Computed values

We ran GGA-PBEsol on the band of the antisymmetric Si-H stretch of SiH3 bonded to Ge (2 modes per cell) at the reacting site after the step SiH3CH3(g) → SiH3* + CH3* (at the two atoms of one dimer (bare Ge and bare Ge)) on (001) face of silicon (2×1 structure, rest of the surface covered with H) (2.4 nm² cell) (remark: not checked against measurements; the product may have lower forms) and found that its surface-normal component of the infrared intensity per cell is 3.2 km/mol.